{"formula": "ZrSnTe4 (zirconium tin telluride)", "case": "two-dimensional crystal", "xc": "DFT (PBE)", "density of states within about 0.4 eV of the Fermi energy [states/eV per atom]": 0.447}
{"formula": "HfSiO", "sg": "P4/nmm", "case": "(100) surface, 4.9 Å film", "xc": "DFT (PBE)", "remark": "doubtful", "density of states within about 0.2 eV of the Fermi energy [states/eV per atom]": 0.240}